monoclinic HfO<sub>2</sub> (P2<sub>1</sub>/c), lutetium dopant on a hafnium site adjacent to a niobium dopant on a hafnium site (Lu<sub>Hf</sub>–Nb<sub>Hf</sub>), charge +1, spin 1/2, about C1 symmetry, nucleus: Lu with 7 O at 2.15 to 2.33 Å, part of the defect, 2.33 Å from the atom with the most spin
functional: PBEsol on HSE06 geometries
remark: the isotropic part lacks core polarization
isotropic ¹⁷⁵Lu hyperfine coupling a: -13.9 MHz
axial ¹⁷⁵Lu hyperfine coupling b (A∥ = a + 2b): 0.89 MHz